Computed values

compound; system; theory; pre-reaction highest occupied energy level of the slab with respect to vacuum [eV]; LUMO level of the slab before the etch step (E_vac = 0) [eV]; vacuum-aligned highest occupied level of the product slab, free of gaseous products [eV]; bottom of the slab's unoccupied states relative to vacuum at the end of the step, with any evolved gas removed [eV]
β-Si3N4(0001) with 6.0 NH2 and 6.0 NH per nm²; "etch step (*N)2(*NH)Zr(NH2) + HCl(g) → (*N)2(*NH)ZrCl + NH3(g) (HCl replacing NH2; Zr in place of the reacting Si atom; the site also has a dative bond to *NH), 1.50 nm² cell"; r2SCAN+rVV10; -4.28; -0.63; -4.78; -1.05